Calculated properties

According to r²SCAN, cubic calcium hafnium oxide (at 8 GPa) (remark: doubtful) has a hole mass (harmonic mean over directions) of 1.232 m_e. At the r²SCAN level, Mo<sub>4</sub>SeS<sub>7</sub> (Cm, monoclinic) (+2.25% biaxial strain in the (001) plane) shows a hole mass (harmonic mean over directions) of 0.748 m_e. According to PBE, TlGaF<sub>4</sub> (I-4m2, tetragonal) has a hole mass (harmonic mean over directions) of 1.525 m_e, a shear modulus (Hill average) of 5.21 GPa, a Young's modulus (Hill average) of 14.33 GPa, an elastic constant C11 of 33.14 GPa and an elastic constant C12 of 17.54 GPa. According to r²SCAN, LiBiTi<sub>2</sub>O<sub>6</sub> (R3, rhombohedral) (-1% biaxial strain in the (0001) plane) (remark: doubtful) has a hole mass (harmonic mean over directions) of 2.040 m_e.